Compound	Space group	Functional	Result
CdCoO$_8$Pu$_2$	Cmmm	r2SCAN+U	electron effective mass m$_n$* (density of states) 7.8 m₀; effective DOS N$_c$ (T = 300 K) 5.5e+20 per cm³; separation between the lowest conduction band and the next one of the same spin 0.07 eV; m$_h$* 5.8 m₀; density of states effective mass of holes 10 m₀; 300 K effective density of valence-band states N$_V$ 8e+20 per cm³
FeGa$_2$Ir$_2$NiTi$_2$	P$\bar{4}$m2	r2SCAN	titanium electric field gradient (V$_{zz}$) -0.65 ×10²¹ V/m²; Ti-site field-gradient asymmetry parameter 0.99; absolute value of eQV_zz/h at the titanium nucleus 3.89 MHz; highest ν$_{NQR}$(Ti) 0.746 MHz; iron electric field gradient (V$_{zz}$) -0.08 ×10²¹ V/m²; Fe-site field-gradient asymmetry parameter 0.00
FePtRh$_2$	I$\bar{4}$m2	r2SCAN	average net Bader charge per Fe atom 0.84 e; average net Bader charge per Rh atom -0.12 e; average net Bader charge per Pt atom -0.60 e
Ni$_4$RuZn$_5$	Pmmm	r2SCAN	volume scaling exponent of the magnetic moment 1.69; bulk modulus (K) 174 GPa
Al$_2$FeY$_6$	P$\bar{6}$2m	r2SCAN	hyperbolic bandwidth 0.00 eV; average interband ε₂ between 800 and 2500 nm 33
BiSe$_3$Sr	C2/m	r2SCAN+rVV10	electron band mass 0.23 m₀
Na3Mn4Te6	C2/m	r2SCAN+rVV10	heat of formation -0.71 eV atom⁻¹
Ag$_5$SrTe$_4$	Immm	r2SCAN+rVV10	ħω_p 2.25 eV; r.m.s. Fermi speed 3.39 ×10⁵ m/s; ρ$_0$ × λ 36.9 ×10⁻¹⁶ Ω m²; ħω_p,min 1.62 eV; largest principal value of ω$_p$ 2.78 eV; figure of merit ρλ along the optimal transport axis 28.2 ×10⁻¹⁶ Ω m²